compound; symmetry; system; theory; remark; surface energy γ [J/m2]; expt.
BaPtSi3; I4mm; (100) surface, 6.6 Å film; WC; doubtful: it includes the strain energy of another functional's geometry; 1.1; -
HfGa2-type TiAl₂; -; (001) face, t_film = 6.1 Å; DFT (PBE); -; 1.6; -
Li4WO4; I4/m; (101) surface, 8.8 Å film; PET-OMat-S (machine-learned potential); -; 0.4; -
bcc Au; -; (001) face, t_film = 11.6 Å; DFT (PBE); -; 1.0; Au (fcc, Fm-3m): mean surface energy = 1.4 J/m² (solid surface tension)